Relaxed structures from a DFT study of HCOO adsorbed on Ru(0001) precovered with 1.3 hfac per nm²

They can include metastable forms and reference structures, such as a clean host or a free molecule. Learned potentials proposed many of the starting structures, and made any amorphous part.

A slab (C11F12H3O6Ru100), relaxed in rev-vdW-DF2 with the first 50 atoms held:
132
Lattice="13.5531 0 0 -6.7765 11.7373 0 0 0 25" pbc="T T F"
Ru 0 1.565 6
Ru 2.711 1.565 6
Ru 5.421 1.565 6
Ru 8.132 1.565 6
Ru 10.842 1.565 6
Ru -1.355 3.912 6
Ru 1.355 3.912 6
Ru 4.066 3.912 6
Ru 6.777 3.912 6
Ru 9.487 3.912 6
Ru -2.711 6.26 6
Ru 0 6.26 6
Ru 2.711 6.26 6
Ru 5.421 6.26 6
Ru 8.132 6.26 6
Ru -4.066 8.607 6
Ru -1.355 8.607 6
Ru 1.355 8.607 6
Ru 4.066 8.607 6
Ru 6.776 8.607 6
Ru -5.421 10.955 6
Ru -2.711 10.955 6
Ru 0 10.955 6
Ru 2.711 10.955 6
Ru 5.421 10.955 6
Ru 1.355 0.782 8.138
Ru 4.066 0.782 8.138
Ru 6.777 0.782 8.138
Ru 9.487 0.782 8.138
Ru 12.198 0.782 8.138
Ru 0 3.13 8.138
Ru 2.711 3.13 8.138
Ru 5.421 3.13 8.138
Ru 8.132 3.13 8.138
Ru 10.843 3.13 8.138
Ru -1.355 5.477 8.138
Ru 1.355 5.477 8.138
Ru 4.066 5.477 8.138
Ru 6.777 5.477 8.138
Ru 9.487 5.477 8.138
Ru -2.711 7.825 8.138
Ru 0 7.825 8.138
Ru 2.711 7.825 8.138
Ru 5.421 7.825 8.138
Ru 8.132 7.825 8.138
Ru -4.066 10.172 8.138
Ru -1.355 10.172 8.138
Ru 1.355 10.172 8.138
Ru 4.066 10.172 8.138
Ru 6.777 10.172 8.138
Ru -1.365 8.603 10.242
Ru -0.003 1.562 10.269
Ru 2.706 1.562 10.293
Ru 5.426 1.563 10.285
Ru 8.124 1.563 10.276
Ru 10.858 1.569 10.264
Ru -1.351 3.925 10.252
Ru 1.359 3.905 10.286
Ru 4.076 3.914 10.299
Ru 6.769 3.911 10.284
Ru 9.483 3.91 10.275
Ru -2.717 6.258 10.26
Ru 0.012 6.259 10.27
Ru 2.716 6.267 10.29
Ru 5.422 6.255 10.273
Ru 8.133 6.256 10.276
Ru -4.07 8.61 10.264
Ru 1.358 8.616 10.272
Ru 4.063 8.589 10.28
Ru 6.775 8.599 10.278
Ru -5.412 10.954 10.279
Ru -2.713 10.96 10.277
Ru 0 10.952 10.267
Ru 2.702 10.96 10.283
Ru 5.429 10.956 10.28
Ru 6.824 0.745 12.342
Ru 4.035 0.765 12.333
Ru 9.565 0.81 12.332
Ru 2.704 3.125 12.327
Ru 8.132 3.146 12.329
Ru -1.36 5.514 12.32
Ru 1.339 5.463 12.326
Ru 6.831 5.502 12.318
Ru 9.493 5.485 12.332
Ru -2.746 7.805 12.314
Ru 5.446 7.826 12.333
Ru 8.135 7.82 12.334
Ru 4.119 10.131 12.308
Ru 6.788 10.104 12.324
Ru -4.071 10.153 12.334
Ru 1.339 0.747 12.361
Ru 12.204 0.702 12.45
Ru 5.432 3.127 12.368
Ru 0.011 3.193 12.415
Ru 10.836 3.195 12.377
Ru 4.076 5.479 12.371
Ru -0.041 7.793 12.374
Ru 2.697 7.865 12.362
Ru -1.413 10.151 12.382
Ru 1.415 10.206 12.451
O 0.053 0.928 14.066
O 10.787 0.975 14.085
O 1.875 8.889 14.088
O 0.468 11.331 14.095
C 10.904 2.342 14.33
C 0.637 8.299 14.331
C -0.667 10.566 14.333
C -0.026 2.288 14.355
C -0.564 9.12 14.434
C -1.323 2.943 14.458
O 5.379 3.34 14.451
O 4.224 5.292 14.459
F 4.667 0.678 14.903
F 2.295 2.563 14.985
F 8.597 2.562 14.986
H -1.307 3.895 14.992
C 4.816 4.323 15.021
H -1.393 8.637 14.955
F 1.712 6.318 15.109
C -1.604 11.218 15.348
C 0.993 2.658 15.43
C 9.889 2.809 15.371
C 0.748 7.224 15.404
F 9.983 4.138 15.614
F -0.421 6.549 15.575
F -2.667 10.434 15.64
F 0.831 3.913 15.885
H 4.847 4.336 16.125
F 0.902 1.818 16.484
F 10.064 2.164 16.545
F -0.96 11.489 16.501
F 1.073 7.766 16.603

A slab (C11F12H3O6Ru100), relaxed in rev-vdW-DF2 with the first 50 atoms held:
132
Lattice="13.5531 0 0 -6.7765 11.7373 0 0 0 25" pbc="T T F"
Ru 0 1.565 6
Ru 2.711 1.565 6
Ru 5.421 1.565 6
Ru 8.132 1.565 6
Ru 10.842 1.565 6
Ru -1.355 3.912 6
Ru 1.355 3.912 6
Ru 4.066 3.912 6
Ru 6.777 3.912 6
Ru 9.487 3.912 6
Ru -2.711 6.26 6
Ru 0 6.26 6
Ru 2.711 6.26 6
Ru 5.421 6.26 6
Ru 8.132 6.26 6
Ru -4.066 8.607 6
Ru -1.355 8.607 6
Ru 1.355 8.607 6
Ru 4.066 8.607 6
Ru 6.776 8.607 6
Ru -5.421 10.955 6
Ru -2.711 10.955 6
Ru 0 10.955 6
Ru 2.711 10.955 6
Ru 5.421 10.955 6
Ru 1.355 0.782 8.138
Ru 4.066 0.782 8.138
Ru 6.777 0.782 8.138
Ru 9.487 0.782 8.138
Ru 12.198 0.782 8.138
Ru 0 3.13 8.138
Ru 2.711 3.13 8.138
Ru 5.421 3.13 8.138
Ru 8.132 3.13 8.138
Ru 10.843 3.13 8.138
Ru -1.355 5.477 8.138
Ru 1.355 5.477 8.138
Ru 4.066 5.477 8.138
Ru 6.777 5.477 8.138
Ru 9.487 5.477 8.138
Ru -2.711 7.825 8.138
Ru 0 7.825 8.138
Ru 2.711 7.825 8.138
Ru 5.421 7.825 8.138
Ru 8.132 7.825 8.138
Ru -4.066 10.172 8.138
Ru -1.355 10.172 8.138
Ru 1.355 10.172 8.138
Ru 4.066 10.172 8.138
Ru 6.777 10.172 8.138
Ru -2.716 10.949 10.243
Ru 0.012 1.568 10.281
Ru 2.71 1.57 10.277
Ru 5.423 1.561 10.265
Ru 8.125 1.568 10.281
Ru 10.852 1.566 10.279
Ru -1.354 3.91 10.271
Ru 1.352 3.909 10.291
Ru 4.065 3.912 10.286
Ru 6.771 3.911 10.277
Ru 9.507 3.917 10.262
Ru 0.006 6.249 10.287
Ru -2.701 6.272 10.252
Ru 2.72 6.259 10.287
Ru 5.412 6.264 10.299
Ru 8.129 6.259 10.27
Ru -4.071 8.602 10.266
Ru -1.343 8.61 10.264
Ru 1.359 8.613 10.284
Ru 4.075 8.602 10.273
Ru 6.778 8.607 10.276
Ru 2.71 10.935 10.289
Ru 5.422 10.948 10.27
Ru -5.428 10.959 10.271
Ru -0.001 10.961 10.269
Ru 9.543 0.74 12.307
Ru 12.211 0.717 12.326
Ru 1.351 0.762 12.336
Ru 2.679 3.119 12.338
Ru 5.467 3.087 12.337
Ru 8.216 3.157 12.327
Ru 1.373 5.503 12.338
Ru 6.797 5.466 12.316
Ru 0.006 7.801 12.329
Ru 8.163 7.837 12.323
Ru -2.718 7.864 12.32
Ru 2.666 7.864 12.321
Ru -4.098 10.155 12.313
Ru 4.069 10.174 12.333
Ru 6.789 10.183 12.328
Ru 4.013 0.76 12.382
Ru 6.833 0.826 12.442
Ru 10.848 3.049 12.449
Ru -0.01 3.096 12.367
Ru -1.337 5.543 12.41
Ru 4.079 5.476 12.37
Ru 9.486 5.543 12.379
Ru 5.43 7.823 12.375
Ru -1.388 10.134 12.385
Ru 1.361 10.191 12.376
O 5.894 1.945 14.094
O -1.301 3.283 14.062
O 9.433 3.318 14.088
O 0.534 11.25 14.073
C 4.76 1.176 14.33
C 9.548 4.686 14.33
C -0.697 10.653 14.335
C -1.383 4.642 14.351
C -1.905 11.466 14.432
C -2.682 5.293 14.456
O 4.181 5.674 14.456
O 5.346 7.621 14.467
F 3.312 3.022 14.895
F 0.929 4.865 15.016
F 7.235 4.904 14.967
H -2.668 6.245 14.99
C 4.758 6.648 15.027
H -2.728 10.98 14.96
F 0.445 8.742 15.207
C 3.821 1.827 15.344
C -0.369 5.015 15.432
C 8.529 5.154 15.364
C -0.567 9.611 15.442
F 2.762 1.04 15.64
F 8.614 6.482 15.607
F -1.71 8.894 15.6
F -0.506 6.291 15.841
H 4.747 6.647 16.132
F 4.466 2.106 16.495
F -0.513 4.215 16.512
F 8.689 4.51 16.54
F -0.303 10.207 16.631

A slab (C11F12H3O6Ru100), relaxed in rev-vdW-DF2 with the first 50 atoms held:
132
Lattice="13.5531 0 0 -6.7765 11.7373 0 0 0 25" pbc="T T F"
Ru 0 1.565 6
Ru 2.711 1.565 6
Ru 5.421 1.565 6
Ru 8.132 1.565 6
Ru 10.842 1.565 6
Ru -1.355 3.912 6
Ru 1.355 3.912 6
Ru 4.066 3.912 6
Ru 6.777 3.912 6
Ru 9.487 3.912 6
Ru -2.711 6.26 6
Ru 0 6.26 6
Ru 2.711 6.26 6
Ru 5.421 6.26 6
Ru 8.132 6.26 6
Ru -4.066 8.607 6
Ru -1.355 8.607 6
Ru 1.355 8.607 6
Ru 4.066 8.607 6
Ru 6.776 8.607 6
Ru -5.421 10.955 6
Ru -2.711 10.955 6
Ru 0 10.955 6
Ru 2.711 10.955 6
Ru 5.421 10.955 6
Ru 1.355 0.782 8.138
Ru 4.066 0.782 8.138
Ru 6.777 0.782 8.138
Ru 9.487 0.782 8.138
Ru 12.198 0.782 8.138
Ru 0 3.13 8.138
Ru 2.711 3.13 8.138
Ru 5.421 3.13 8.138
Ru 8.132 3.13 8.138
Ru 10.843 3.13 8.138
Ru -1.355 5.477 8.138
Ru 1.355 5.477 8.138
Ru 4.066 5.477 8.138
Ru 6.777 5.477 8.138
Ru 9.487 5.477 8.138
Ru -2.711 7.825 8.138
Ru 0 7.825 8.138
Ru 2.711 7.825 8.138
Ru 5.421 7.825 8.138
Ru 8.132 7.825 8.138
Ru -4.066 10.172 8.138
Ru -1.355 10.172 8.138
Ru 1.355 10.172 8.138
Ru 4.066 10.172 8.138
Ru 6.777 10.172 8.138
Ru 8.142 1.555 10.242
Ru 1.365 3.921 10.242
Ru -0.006 1.564 10.255
Ru 2.723 1.57 10.263
Ru 5.43 1.573 10.275
Ru 10.845 1.574 10.264
Ru -1.349 3.913 10.28
Ru 4.077 3.92 10.297
Ru 6.777 3.906 10.267
Ru 9.49 3.92 10.283
Ru -2.707 6.269 10.293
Ru -0.006 6.261 10.28
Ru 2.699 6.269 10.271
Ru 5.425 6.266 10.296
Ru 8.134 6.272 10.284
Ru -4.068 8.607 10.289
Ru -1.365 8.602 10.278
Ru 1.345 8.61 10.276
Ru 4.068 8.607 10.273
Ru 6.78 8.612 10.285
Ru -0.011 10.95 10.267
Ru 5.426 10.948 10.266
Ru -5.42 10.961 10.281
Ru -2.718 10.963 10.284
Ru 2.717 10.952 10.27
Ru 9.474 0.728 12.308
Ru 2.679 3.163 12.302
Ru 6.777 5.435 12.34
Ru -1.355 5.506 12.342
Ru 1.33 5.496 12.323
Ru 9.502 5.491 12.335
Ru -2.723 7.83 12.346
Ru -0.01 7.829 12.337
Ru 8.142 7.831 12.328
Ru 2.647 7.852 12.318
Ru -1.36 10.141 12.333
Ru -4.046 10.172 12.342
Ru 1.354 10.167 12.329
Ru 4.007 10.16 12.32
Ru 6.817 0.739 12.384
Ru 12.127 0.742 12.444
Ru 1.373 0.793 12.374
Ru 4.081 0.822 12.36
Ru 8.186 3.104 12.378
Ru 10.87 3.084 12.352
Ru 0.017 3.152 12.371
Ru 4.017 5.526 12.351
Ru 5.414 7.825 12.37
Ru 6.758 10.221 12.351
Ru 5.375 3.16 12.454
O 4.898 1.813 14.092
O 11.705 2.139 14.119
O 6.322 4.261 14.081
O 6.336 11.399 14.11
C 6.134 1.219 14.341
C 7.448 3.49 14.338
C 0.678 0.434 14.375
C 7.335 2.042 14.444
C -0.61 2.714 14.362
O 4.005 5.768 14.435
C 0.578 1.879 14.47
O 5.337 7.606 14.457
H 8.167 1.562 14.964
H 1.425 2.358 14.967
F -1.563 4.832 15.001
F 8.819 5.365 14.986
C 4.678 6.675 15.012
F -4.7 10.299 14.969
F -1.615 10.869 15.048
C 6.037 0.119 15.397
C -0.688 3.848 15.38
C 8.339 4.144 15.391
C -5.186 11.51 15.402
F 0.513 4.44 15.578
F 0.457 11.264 15.623
F 2.655 0.54 15.71
F 9.404 3.383 15.707
H 4.684 6.657 16.117
F 7.641 4.377 16.527
F -5.858 11.253 16.547
F 5.601 0.621 16.575
F -1.124 3.397 16.578
